DFT results

1. Ca3Ga5 in P21/m, Ge dopant on a Ga site (site 1 of 3), on 1 of 20 sublattice sites: DFT-r2SCAN lattice parameter along the a axis 4.454 Å, b 14.88 Å, lattice constant c 5.775 Å, mean dopant-site bond length (CN = 2) 2.623 Å, volumetric strain based on volume per atom -0.280 %